Calculated properties

[PBEsol] monoclinic Sr2AlGeP in P21/m, (010) slab, film thickness 8.5 Å: surface energy = 0.66 J/m²
[SevenNet-l3i5 (machine-learned potential)] orthorhombic PrPdGa in Pnma, (010) slab, film thickness 4.5 Å: surface energy = 0.83 J/m²
[PBEsol+SOC] NpNi2Ge2 in I4/mmm, (100) surface, 4.0 Å film (remark: not the ground state): surface energy = 1.41 J/m²
[LDA] CaHOF in Pmn21, (100) surface, 10.6 Å film: surface energy = 0.99 J/m²
[BEEF-vdW] orthorhombic TaCo6Al5 in Cmmm, (010) slab, film thickness 18.3 Å (remark: doubtful: it includes the strain energy of another functional's geometry): surface energy = 1.98 J/m²
[PBEsol] In4AlAs3Sb2 in R3m, (11-20) surface, 4.4 Å film: surface energy = 0.40 J/m²
[r2SCAN] tetragonal HfPtPdCu in I-4m2, (100) slab, film thickness 9.9 Å: surface energy = 2.24 J/m²
[r2SCAN] FeCo2Ga in Fm-3m, (110) surface, 4.0 Å film: surface energy = 2.19 J/m²
[PBEsol] tetragonal HfGe2BiO8 in I-4m2, (100) slab, film thickness 10.2 Å: surface energy = 0.69 J/m²
[PBEsol] tetragonal KNaSmNbO5 in P4/nmm, (100) slab, film thickness 8.5 Å: surface energy = 0.75 J/m²
[MS0] Ga2AlAsTe3 in Cm, (010) surface, 10.2 Å film (remark: doubtful: it includes the strain energy of another functional's geometry): surface energy = 0.40 J/m²
[SevenNet-l3i5 (machine-learned potential)] cubic RhPdNiAl in F-43m, (110) slab, film thickness 4.2 Å: surface energy = 1.55 J/m²
[r2SCAN+SOC] monoclinic Pd3Au4Cu in C2/m, (010) slab, film thickness 10.0 Å (remark: doubtful: it includes the strain energy of another functional's geometry): surface energy = 1.43 J/m²
[HISS] orthorhombic AgAsS in Pnma, (001) slab, film thickness 11.8 Å (remark: doubtful: it includes the strain energy of another functional's geometry): surface energy = 1.01 J/m²
[r2SCAN+rVV10+SOC] orthorhombic ordered PbS0.8Te0.2 in Immm, (001) slab, film thickness 10.6 Å (remark: doubtful: it includes the strain energy of another functional's geometry): surface energy = 0.58 J/m²
[TM] monoclinic In2S2Se in C2/c, (001) slab, film thickness 6.0 Å (remark: doubtful: it includes the strain energy of another functional's geometry): surface energy = 0.36 J/m²
[LDA] hexagonal hafnium diboride, (11-20) slab, film thickness 6.3 Å (remark: doubtful: it includes the strain energy of another functional's geometry): surface energy = 4.30 J/m²
[WC] tetragonal Nb4CrSi3 in I4/mcm, (101) slab, film thickness 10.9 Å (remark: doubtful: it includes the strain energy of another functional's geometry): surface energy = 2.56 J/m²
[PET-OMAD-S (machine-learned potential)] rhombohedral YRhAl4Ge2 in R-3m, (11-20) slab, film thickness 6.1 Å: surface energy = 1.34 J/m²
[SOGGA] tetragonal MnGaAl2 in I4/mmm, (100) slab, film thickness 7.5 Å (remark: doubtful: it includes the strain energy of another functional's geometry): surface energy = 1.79 J/m²
[HISS] rhombohedral PbSnSe2 in R-3m, (11-20) slab, film thickness 4.3 Å (remark: doubtful: it includes the strain energy of another functional's geometry): surface energy = 0.14 J/m²
[HSE06] tetragonal Zr3Au2In in P4/mmm, (110) slab, film thickness 8.7 Å (remark: doubtful: it includes the strain energy of another functional's geometry): surface energy = 1.45 J/m²
[SOGGA] trigonal RhCu2Al3 in P-3m1, (11-20) slab, film thickness 8.4 Å (remark: doubtful: it includes the strain energy of another functional's geometry): surface energy = 1.63 J/m²
[r2SCAN+D3(BJ)-ATM] trigonal MgCuAs in P3m1, (11-20) slab, film thickness 8.2 Å: surface energy = 1.03 J/m²